Calculations on Ba<sub>2</sub>PtNiO<sub>6</sub> (space group Fm-3m) with GGA-PBEsol yield a volume of 12.7 Å³/atom.